r2SCAN predicts that the (0 0 1) surface plane of Ni3Al4 (space group #12) (12.4 Å thick film) has a theoretical energy band gap of 0.00 eV.